Zn6AgCu5Sr6 (#174) by r²SCAN (remark: doubtful: the cell and its end members may not have kept one structure) => SrAgZn–SrCuZn mixing energy (P-62m endmembers as reference) -1.445 meV/atom
Sr3Cu2AgZn3 (P-62c) by HSE12s (remark: doubtful: it includes the strain energy of another functional's geometry) => SrAgZn–SrCuZn mixing energy (P-62m endmembers as reference) 0.662 meV/atom